DFT results

At the MACE-MPA-0 (machine-learned potential) level, Ga2Al2PN3 (Amm2) (Amm2 order) shows a ΔE relative to the Fmm2 configuration of 25.62 meV/atom.